Simulation summary

| Formula | Symmetry | System | Functional | Remark | Result |
|---|---|---|---|---|---|
| SrCaSn | Pnma, no. 62 | (010) face, 10.3 Å film | HSE06@PBE | - | CBM depth below vacuum 2.5 eV |
| PbBi2ZrO6 | R3, no. 146 | neutral Pb on the Bi site (Pb_{Bi}) (site 2 of 2), 30-atom cell | LDA | doubtful: the moment doesn't fit the electron count, so bands are partly filled on this k-mesh | total magnetic moment per cell 0.875 Bohr magnetons; max. atomic spin moment ms 0.186 Bohr magnetons |
| defect chalcopyrite ZnGa2S4 | - | Sb on the Zn site (Sb_{Zn}), 1 in 5 | PBEsol | - | substitutional energy 3.5 eV |
| HfZrS2Te2 | Pm | sheet, 2 layers | rev-vdW-DF2 | - | density of states within about 0.2 eV of the Fermi energy 0.203 states/eV per atom |